Computed values

* Mn3OF5 (space group C2/m): r²SCAN+U net spin moment 0.00 Bohr magnetons per atom